In incorporated on the Zn sublattice (In_Zn) in ZnBr₂ (space group #142) (in the growth that favours it most) was studied in r²SCAN+rVV10 with HSE06 band edges, where its defect formation energy at mid-gap equals 0.59 eV.
A Zn-on-S antisite defect (Zn_S) in ordered Mg₀.₅Zn₀.₅S (space group #115) was studied in DD-RSH-CAM, where its transition level ε(0/1+) measured from the VBM equals 3.27 eV, its transition level ε(0/1+) measured down from the CBM equals 1.45 eV, its transition level ε(1-/0) measured from the VBM equals 3.96 eV, its transition level ε(1-/0) measured down from the CBM equals 0.75 eV, its transition level ε(2-/1-) measured from the VBM equals 4.67 eV and its transition level ε(2-/1-) measured down from the CBM equals 0.04 eV.
Within r²SCAN, the (101) surface of Cd₂SnSiP₄ (space group #82) (a half layer of P termination above Cd, P and Sn and, on the other side, a half layer of P termination above Cd) is found to have a mean surface energy γ of 0.82 J/m2, an occupied surface-state energy relative to the VBM of 0.31 eV, an unoccupied surface-state depth (E_c − E_ss) of 0.70 eV and a mean direction-averaged surface stress (tensile positive) of 1.3 N/m.
The (0001) surface of V₄Al₂₃ (space group #194) (a half layer of Al termination above V) was studied in r²SCAN, where its WF equals 4.1 eV.